crystal	case	theory	remark	result
V_O in low-density a-InGaZnO4 (5.24 g/cm³)	N = 168 atoms, sample 1	DD-PBE0	a learned potential made the glass; not checked against measurements	trap depth below EC of the (+2/0) level, with the energetically preferred site taken for each charge 0.72 eV
a-SiO2 (4.1 OH/nm²)	reaction Ru(tmm)(CO)3 → Ru(tmm)(CO)2* + CO (Ru(tmm)(CO)3 = tricarbonyl(trimethylenemethane)ruthenium) at a full inhibitor layer of tris(dimethylamino)(methyl)silane (bound by SiMe(NMe2)3 + H* → SiC5H15N2* + C2H7N; 1.4 per nm²), less one molecule per cell,, cell footprint 1.45 nm², gas pressure set to 10 Pa	transition-state theory on rev-vdW-DF2//r²SCAN+rVV10	not checked against measurements; an unconfirmed saddle; one patch of a glass that a learned potential made; the slab has a lower form; with estimated vibrations	log10(r_net / s⁻¹) per site at 150 °C, competing reactions neglected -16.5; log10(r_net / s⁻¹) per site at 250 °C, competing reactions neglected -13.7; log10(r_net / s⁻¹) per site at 350 °C, competing reactions neglected -11.7